Calculated properties

* ZrPd2Al5 [I4/mmm]: r2SCAN computed band gap 0.00 eV
* rock-salt YTe [Fm-3m]: r2SCAN+rVV10 computed band gap 0.00 eV [observed: band gap = 0 eV (a metal, no gap)]
* NiAl31Bi16P16 [C2]: HSE06 computed band gap 0.32 eV
* SnTa2O6 [Pnma]: HSE06 computed band gap 2.91 eV
* A15 Nb3Pt [Pm-3n]: r2SCAN computed band gap 0.00 eV [observed: band gap = 0 eV (A15, a metal, no gap)]
* Rb3ScV2O8 [P-3m1]: DD-r2SCANH with spin-orbit coupling computed band gap 6.19 eV
* HgCd2Te3 [Cc]: G0W0 with spin-orbit coupling computed band gap 0.78 eV
* VNi27Si26 [Pm-3m]: r2SCAN computed band gap 0.00 eV